DFT results

With r2SCAN meta-GGA, we obtain for Re4OsPd3 [P-6m2] a magnetic moment per atom of 0.0 Bohr magnetons per atom.

With r2SCAN+rVV10, we obtain for Ag2InAlTe4 [I-4] a magnetic moment per atom of 0.0 Bohr magnetons per atom.

With r2SCAN meta-GGA, we obtain for Mg$_{17}$Ca$_{2}$ [R$\bar{3}$m, #166] a magnetic moment per atom of 0.0 Bohr magnetons per atom.

With GGA-PBE, we obtain for HfSc$_{3}$ [P6$_{3}$/mmc, #194] a magnetic moment per atom of 0.0 Bohr magnetons per atom.